Computed values

[DD-RSH-CAM] Mg₃CdTe₄ in P4̄3m, B atom occupying a Cd lattice site (B_Cd), alloy with an ordered atomic arrangement: shortest B–Te separation, defect charge +1 = 2.34 Å, displacement of B from the lattice site in charge state +1 = 0.03 Å, shortest B–Te separation, defect charge -1 = 2.40 Å, displacement of B from the lattice site in charge state -1 = 1.67 Å